Simulation summary

Within LAK, MoReS₂Se₂ in Cm (+1.6% biaxial strain in the (100) plane) is found to have a density of electronic states g(E) within roughly 0.2 eV on either side of the Fermi level of 0.436 states/eV per atom.
ZnWO₃ in R3̄c (+1.5% uniaxial strain along [11-20], other dimensions held) was studied in PBEsol, where its density of electronic states g(E) within roughly 0.2 eV on either side of the Fermi level equals 0.415 states/eV per atom, its E_strain equals 2.394 meV per atom and its axial stress under uniaxial loading (tensile positive) equals 6.153 GPa.